GGA-PBEsol gives WV2C2 in R-3m a bulk modulus B of 268 GPa.